DFT results

| crystal | symmetry | system | method | remark | result |
|---|---|---|---|---|---|
| FeB-type titanium monosilicide | Pnma | +1% uniaxial deformation along [001] | PET-OMat-S (machine-learned potential) | - | total energy per atom referenced to zero strain 1.212 meV/atom; uniaxial tensile stress (negative in compression) 2.572 GPa |
| CdCu2O3 | P3m1 | -0.8% (0001) biaxial strain | SevenNet-l3i5 (machine-learned potential) | - | total energy per atom referenced to zero strain 0.780 meV/atom; average in-plane stress (tensile positive) -1.167 GPa |
| wurtzite InN | P63mc | +1.5% uniaxial strain along [1-100] | PBEsol | - | total energy per atom referenced to zero strain 1.513 meV/atom; uniaxial tensile stress (negative in compression) 2.297 GPa |
| Co7Ni | Pmm2 | (001) in-plane biaxial strain of +1.5%, no out-of-plane cell relaxation | MEAM (force field) | - | total energy per atom referenced to zero strain 6.944 meV/atom; average in-plane stress (tensile positive) 6.462 GPa |
| NZr2 | P4_2/mnm | +2.4% uniaxial deformation along [001] | PET-OMAD-S (machine-learned potential) | - | total energy per atom referenced to zero strain 7.542 meV/atom; uniaxial tensile stress (negative in compression) 6.163 GPa |
| GeSi | P2_1/m | +1.2% (001) biaxial strain | CHGNet 0.3.0 (machine-learned potential) | - | total energy per atom referenced to zero strain 0.952 meV/atom; average in-plane stress (tensile positive) 0.584 GPa |
| 4H-silicon carbide | - | +4.5% (0001) biaxial strain | PBE | - | total energy per atom referenced to zero strain 69.10 meV/atom; average in-plane stress (tensile positive) 21.45 GPa |
| ferroelectric lithium niobate | - | (11-20) in-plane biaxial strain of +2.4%, no out-of-plane cell relaxation | PET-MAD-S 1.6 (machine-learned potential) | - | total energy per atom referenced to zero strain 9.606 meV/atom; average in-plane stress (tensile positive) 5.631 GPa |
| GeSnTe2 | P4/mmm | (001) in-plane biaxial strain of +3%, no out-of-plane cell relaxation | r2SCAN | - | total energy per atom referenced to zero strain 20.59 meV/atom; average in-plane stress (tensile positive) 3.509 GPa |
| HfTa2W2C5 | Imm2 | +1.2% uniaxial strain along [010] | SevenNet-l3i5 (machine-learned potential) | - | total energy per atom referenced to zero strain 2.365 meV/atom; uniaxial tensile stress (negative in compression) 5.538 GPa |
| CrN2Ti | P4/mmm | +1.2% (110) biaxial strain | MACE-MPA-0 (machine-learned potential) | - | total energy per atom referenced to zero strain 3.167 meV/atom; average in-plane stress (tensile positive) 4.600 GPa |
| CoMnNi2 | Pmmm | +0.75% uniaxial deformation along [010] | MEAM (force field) | - | total energy per atom referenced to zero strain 0.266 meV/atom; uniaxial tensile stress (negative in compression) 1.015 GPa |
| AlMo3W2 | Pm | +1% (100) biaxial strain | EAM (force field) | - | total energy per atom referenced to zero strain 3.887 meV/atom; average in-plane stress (tensile positive) 3.846 GPa |
| Ge3Si | P3m1 | -0.5% uniaxial deformation along [0001] | PET-MAD-S 1.6 (machine-learned potential) | - | total energy per atom referenced to zero strain 0.255 meV/atom; uniaxial tensile stress (negative in compression) -0.751 GPa |
| MgO2Zn | P4/mmm | under uniaxial strain of +2% in the [100] direction, other dimensions fixed | LDA | - | total energy per atom referenced to zero strain 3.493 meV/atom; uniaxial tensile stress (negative in compression) 6.369 GPa |
| rubidium hydroxide | Cmcm | (001) in-plane biaxial strain of +2%, no out-of-plane cell relaxation | revPBE | doubtful: it relaxed to a cell whose proportions differ from the given one's by over 8% | total energy per atom referenced to zero strain 1.417 meV/atom; average in-plane stress (tensile positive) 0.501 GPa |